Q: What does DFT (r2SCAN) give for Nb4SnGeB2 in P-6m2, No. 187?
A: The DOS at the Fermi level (SOC included) is 0.53 per eV per atom.